At the AM05 level, substitutional In on the Nb site in tetragonal NbSr$_{2}$O$_{4}$ (space group I4/mmm) (1 in every 5 substituted) shows a mean density of states in a window of roughly ±0.4 eV centred on E$_{F}$ of 0.267 states/eV per atom.